tetragonal Ni<sub>4</sub>ZrHf<sub>2</sub>Sb<sub>4</sub> (I-42m) / DFT (r2SCAN) (remark: doubtful) / hole eff. mass (directional harmonic avg.) 0.591 m_e
rhombohedral Be<sub>5</sub>SSe<sub>4</sub> (R3m) / DFT (PBEsol) / θ<sub>D</sub>^el 485.9 K
monoclinic Lu<sub>3</sub>S<sub>4</sub> (C2/m) / WC / calculated bandgap energy 0.00 eV
monoclinic AlB<sub>3</sub>N<sub>4</sub> (Cm), [100] axis strained uniaxially by +0.8% / r2SCAN+rVV10 / cell parameter a 5.845 Å / cell length b 2.593 Å / c 9.135 Å / D<sub>calc</sub> 2.816 g/cm3 / average nearest-neighbour interatomic distance 1.512 Å / distance from boron to the closest atom in its first coordination shell 1.465 Å
half-Heusler SnRhTa / DFT (PBEsol) / isotropic Poisson ratio (VRH) 0.321 / polycrystalline longitudinal sound velocity 4.921 km s⁻¹ / shear sound speed (polycrystalline) 2.526 km s⁻¹ / θ<sub>D</sub>^el 314.9 K
tetragonal AlIn<sub>4</sub>Sb<sub>5</sub> (I-4m2) / DFT (r2SCAN) / hole eff. mass (directional harmonic avg.) 0.063 m_e / Voigt–Reuss–Hill shear modulus 24.30 GPa / E<sub>VRH</sub> 61.98 GPa / c<sub>11</sub> 83.49 GPa / c<sub>12</sub> 19.88 GPa
tetragonal Ru<sub>6</sub>CrTi (P4/mmm) / revTPSS / calculated bandgap energy 0.00 eV
orthorhombic MoTa<sub>7</sub> (Cmmm), (010) plane strained biaxially by -0.8% / DFT (r2SCAN) (remark: without LO-TO splitting) / ω<sub>max</sub>(Γ) 203 cm^-1
cubic TaCrSrBaO<sub>6</sub> (F-43m), under an applied pressure of 2 GPa / hybrid DFT (HSE06) (remark: not the ground state) / maximum local spin moment 2.570 μ_B
cubic IrTiAs (F-43m), keeping the TiCoAs lattice / PBEsol+DMFT / largest lasting magnetic moment of any d shell in the paramagnetic regime 0.047 μ_B / largest instantaneous d-shell moment m<sub>inst</sub> 1.535 μ_B
hexagonal Ga<sub>3</sub>Pd<sub>2</sub>La (P6/mmm), keeping the LaCu<sub>2</sub>Ga<sub>3</sub> lattice / BLYP / electronic DOS in a window of about ±0.2 eV centered on the Fermi energy 0.495 states/eV per atom
cubic ZnCdRb<sub>2</sub>F<sub>6</sub> (Fm-3m) / GAM / polycrystalline longitudinal sound velocity 4.608 km s⁻¹ / shear sound speed (polycrystalline) 2.451 km s⁻¹ / θ<sub>D</sub>^el 320.7 K